First-principles data

r2SCAN+rVV10 gives a F-on-O substitution (next to 1 Cr, 2 Ni and 1 Zn) in ZnCrNiO4 (Imma, orthorhombic) (1 out of 16) a density of states within about 0.4 eV of the Fermi level of 0.330 states/eV per atom, a spin polarisation near the Fermi level of 99.54 %, a net spin moment of the cell of 17 μB and a largest spin moment on one atom of 2.425 μB. r²SCAN gives MgYCu2 (Fm-3m, cubic) a density of states within about 0.4 eV of the Fermi level of 0.625 states/eV per atom. DFT-LDA gives a Tl-on-Rb substitution (site 1 of 2) in Rb2LiVCl6 (R-3m, rhombohedral) (1 out of 8) a density of states within about 0.4 eV of the Fermi level of 0.403 states/eV per atom, a spin polarisation near the Fermi level of 100 %, a net spin moment of the cell of 8 μB and a largest spin moment on one atom of 1.961 μB. GGA-PBEsol predicts that Mn2VGeN (I4/mcm, tetragonal) has a density of states within about 0.4 eV of the Fermi level of 0.868 states/eV per atom, a spin polarisation near the Fermi level of -32.50 % and a largest spin moment on one atom of 1.264 μB. OFR2 gives a Sn-on-Al substitution in ZrRhAl2 (P4/mmm, tetragonal) (1 out of 16) a density of states within about 0.4 eV of the Fermi level of 0.560 states/eV per atom. HSE gives a neutral Al monovacancy (site 1 of 4) in Rh2Ni5Al7 (P2/m, monoclinic) (28 atoms per supercell) a density of states within about 0.4 eV of the Fermi level of 0.344 states/eV per atom. GGA-PBEsol predicts that a neutral O monovacancy (next to 1 Fe) in LiFePb2O6 (R3, rhombohedral) (40 atoms per supercell) has a density of states within about 0.4 eV of the Fermi level of 0.327 states/eV per atom, a spin polarisation near the Fermi level of -37.51 %, a net spin moment of the cell of 6.284 μB and a largest spin moment on one atom of 1.543 μB. BLYP predicts that CuAl2-type Ta2Ni has a density of states within about 0.4 eV of the Fermi level of 0.973 states/eV per atom. GGA-PBEsol gives Fe substituting for Cu (site 2 of 2) in CaMg6Cu6 (C2/m) (1 in 12) a density of states within about 0.4 eV of the Fermi level of 0.476 states/eV per atom, a spin polarisation near the Fermi level of -11.13 %, a net spin moment of the cell of 2.163 μB and a largest spin moment on one atom of 2.376 μB. DFT-LDA gives a neutral Zr monovacancy in Be17Zr2 (R-3m, rhombohedral) (38 atoms per supercell) a density of states within about 0.4 eV of the Fermi level of 0.184 states/eV per atom. GGA-PBEsol predicts that a neutral Re monovacancy (6-fold site) in Re3P4 (P-1, triclinic) (35 atoms per supercell) has a density of states within about 0.4 eV of the Fermi level of 0.361 states/eV per atom. r2SCAN-L gives Mg3CuO4 (Pm-3m, cubic) a density of states within about 0.4 eV of the Fermi level of 0.175 states/eV per atom and an energy of mixing from MgO and CuO in the Fm-3m structure of -18.43 meV/atom. BEEF-vdW predicts that a neutral Co monovacancy in ScCo2In (P4/mmm, tetragonal) (32 atoms per supercell) has a density of states within about 0.4 eV of the Fermi level of 0.583 states/eV per atom. r2SCAN+rVV10 predicts that HfNi2Ru4Zn (Amm2) has a density of states within about 0.4 eV of the Fermi level of 0.897 states/eV per atom and an energy of mixing from HfNi6Zn and HfRu6Zn in the P-6m2 structure of 1.060 meV/atom. r2SCAN+D3(BJ)-ATM predicts that a N-on-S substitution (next to 1 Mo and 2 Nb) in NbMo2ReS8 (Pmm2, orthorhombic) (1 out of 16) has a density of states within about 0.4 eV of the Fermi level of 0.369 states/eV per atom. r²SCAN predicts that MgIn4Ga4 (I4/mmm, tetragonal) has a density of states within about 0.4 eV of the Fermi level of 0.380 states/eV per atom. BEEF-vdW gives neutral In on the Ag site in Ca2AgIn (Fm-3m, cubic) (32 atoms per supercell) a density of states within about 0.4 eV of the Fermi level of 0.624 states/eV per atom. GGA-PBEsol gives a neutral Zr vacancy (site 1 of 2) in Zr2Ta2WC5 (Cm) (30-atom cell) a density of states within about 0.4 eV of the Fermi level of 0.260 states/eV per atom. BEEF-vdW gives a neutral Zr monovacancy (next to 6 Bi, 1 Hf and 3 Zr) in ordered Hf0.25Zr0.75Bi (Pmmn, orthorhombic) (32 atoms per supercell) a density of states within about 0.4 eV of the Fermi level of 0.641 states/eV per atom. optB88-vdW gives a Ni-on-Sn substitution in IrSn2 (Fm-3m, cubic) (1 out of 16) a density of states within about 0.4 eV of the Fermi level of 0.505 states/eV per atom. HSE gives LaAlGe (P6_3/mmc, hexagonal) a density of states within about 0.4 eV of the Fermi level of 0.314 states/eV per atom. r²SCAN gives a Ga-on-Ge substitution (site 2 of 3) in La2PdAu3Ge4 (P-4m2, tetragonal) (1 out of 16) a density of states within about 0.4 eV of the Fermi level of 0.414 states/eV per atom. HISS gives La3Ni7Cu2 (C2/m) a density of states within about 0.4 eV of the Fermi level of 0.394 states/eV per atom. DFT-LDA gives Ca3Mg2Ag (P4/mmm) a density of states within about 0.4 eV of the Fermi level of 0.801 states/eV per atom. r²SCAN predicts that Ta3B2 (P4/mbm, tetragonal) has a density of states within about 0.4 eV of the Fermi level of 0.266 states/eV per atom. MS-PBEl predicts that a neutral Al vacancy (site 3 of 5) in Pt3NiCuAl7 (Amm2) (24-atom cell) has a density of states within about 0.4 eV of the Fermi level of 0.508 states/eV per atom. GGA-PBEsol predicts that ordered Y2Si2.5Ge0.5 (C2/m, monoclinic) has a density of states within about 0.4 eV of the Fermi level of 0.314 states/eV per atom and an energy of mixing from Y2Ge3 and Y2Si3 in the Immm structure of 4.890 meV/atom. r²SCAN gives La4RhPd (P4/mcc, tetragonal) a density of states within about 0.4 eV of the Fermi level of 1.084 states/eV per atom. r²SCAN gives Ca2Ir4ZnSi3 (P-4m2, tetragonal) a density of states within about 0.4 eV of the Fermi level of 0.330 states/eV per atom. r2SCAN+rVV10 gives a Cr-on-Mo substitution in Ta3W3Mo (R3m, rhombohedral) (1 out of 4) a density of states within about 0.4 eV of the Fermi level of 0.595 states/eV per atom. GGA-PBEsol predicts that La substituting for Ba in Ba2Zn6Sn3 (P31m) (1 in 6) has a density of states within about 0.4 eV of the Fermi level of 0.296 states/eV per atom. GGA-PBEsol gives a Bi-on-Sn substitution in Ag6InSn (P-6m2, hexagonal) (1 out of 6) a density of states within about 0.4 eV of the Fermi level of 0.286 states/eV per atom.